According to HSE06+D3, tetragonal beryllium tin telluride BeSnTe₂ [No. 122] has a theoretical electronic band gap of 0.23 eV.